crystal	system	functional	remark	result
zinc-blende BAs	point defect $\mathrm{V_{As}}$, energetically preferred configuration in each charge state	HSE	the same atoms are lower as another defect; the spin is unsure; not checked against measurements	(0/-1) charge transition level above the VBM at -1.5% hydrostatic volume change 1.106 eV; (0/-1) charge transition level above the VBM at +1.5% hydrostatic volume change 1.110 eV; ε(0/-1) − E$_{VBM}$ at -2% (001) biaxial strain, lowest-energy orientation 0.972 eV; ε(0/-1) − E$_{VBM}$ at +2% (001) biaxial strain, lowest-energy orientation 0.882 eV; CTL (0/-1) from the valence band edge at -1% strain, [110] uniaxial loading, most favourable orientation 1.047 eV; CTL (0/-1) from the valence band edge at +1% strain, [110] uniaxial loading, most favourable orientation 1.084 eV
(2×1) Si(001) with H termination everywhere else	band of the bend of GeH bonded to Ge and two Si (2 modes per cell) at the reacting site after the step GeH4(g) → GeH3* + H* (at the two atoms of one dimer (bare Ge and bare Ge)), simulation cell of 2.4 nm²	rev-vdW-DF2	not checked against measurements; the product may have lower forms	infrared intensity I$_{⊥}$ (per cell, field perpendicular to the surface plane) 0.4 km/mol
cleavage of the MoH$_{2}$–H bond in gas-phase MoH$_{3}$	-	B2GP-PLYP-D3(BJ)//ωB97X-D3(BJ)	not checked against measurements	BDE at 0 K 2.37 eV
InGaZnO$_{4}$ (amorphous, low density, 4.75 g/cm³)	In atom (neighbours O at 2.09, 2.10, 2.11, 2.12 and 2.15 Å; nearest metal Zn at 2.97 Å; 4.78 Å from the defect) at an O vacancy (charge +1; the missing O was bonded to 1 In and 2 Zn; nearest metals In at 1.9 Å, Zn at 2.4 Å, Zn at 2.7 Å, Ga at 3.2 Å and Ga at 3.4 Å)	r²SCAN	a learned potential made the glass; this form is never the stable one in HSE06	local s spin magnetization inside the PAW sphere 0.006 electrons; p-electron spin moment of the atom within its PAW sphere 0.000 electrons; local d spin magnetization in the PAW sphere 0.000 electrons
non-crystalline In-Ga oxide of metal composition In:Ga = 1:2	O atom (neighbours Ga at 1.98 Å (which has 5 O), Ga at 2.03 Å (4 O), In at 2.23 Å (7 O), In at 2.27 Å (5 O); 2.59 Å from the defect) at an O vacancy (charge +1; the missing O was bonded to 3 Ga; nearest metals Ga at 1.8 Å, Ga at 2.0 Å, Ga at 2.2 Å, In at 3.3 Å and Ga at 3.4 Å)	HSE06 on r²SCAN geometries	not checked against measurements; a learned potential made the glass; this form is never the stable one in HSE06	¹⁷O isotropic hfcc -59.2 MHz; smallest-magnitude principal value of the ¹⁷O hyperfine tensor -45.3 MHz; principal ¹⁷O hyperfine coupling constant of intermediate magnitude -45.4 MHz; ¹⁷O hyperfine tensor eigenvalue of greatest magnitude -87.0 MHz
the gas-phase protolysis CuCl + N2H4 → Cu(NH2NH) + HCl	-	collision-limit rate theory on r²SCAN-D4//ωB97X-D3(BJ)	the same calculation in ωB97M-V missed its lab check on rates; no saddle was found, and the real rate may be far lower; the pair may be trapped as a complex	log10 of an upper bound on the high-pressure-limit rate coefficient in cm³ molecule⁻¹ s⁻¹ at 100 °C -25.4; log10 of an upper bound on the high-pressure-limit rate coefficient in cm³ molecule⁻¹ s⁻¹ at 200 °C -21.9; log10 of an upper bound on the high-pressure-limit rate coefficient in cm³ molecule⁻¹ s⁻¹ at 300 °C -19.6; log10 of an upper bound on the high-pressure-limit rate coefficient in cm³ molecule⁻¹ s⁻¹ at 400 °C -17.9
V_O containing one H in amorphous In_3Ga_1Zn_2O_x	charge state -1, H bonded to two In atoms (1.98 and 2.08 Å), closest O 2.53 Å away from H	r²SCAN	a learned potential made the glass; this method's wavenumbers just missed their lab check	frequency of the highest harmonic H mode 1110 1/cm; Q$_{B}$(H) -0.49 e
OH(a) → H(a) + O(a) on the (111) face of rhodium precovered with oxygen at 9.9 atoms/nm²	A = 1.01 nm²	harmonic transition-state theory on r²SCAN+rVV10//rev-vdW-DF2	the same calculation in rev-vdW-DF2 missed its lab check on clean surfaces' barriers; the layer rearranges into a higher form than its reference, and a lower one may exist; the search may have missed a lower arrangement of the layer; the products may have a lower form, or attract; the slab's lower magnetic state isn't used	log10(k$_{rev}$/s⁻¹) at 300 °C, per site at unit coverages 8.0